DFT results

Compound, Space group, Method, Result
Mg4Fe7V(SO4)8F8, P-1, r2SCAN+U, crystallographic density Dx 3.33 g/cm3; formation energy with respect to competing phases 58 meV per atom
NaPbIrI6, P312, r2SCAN meta-GGA, crystallographic density Dx 5.25 g/cm3; atomization energy per atom 2.69 eV atom⁻¹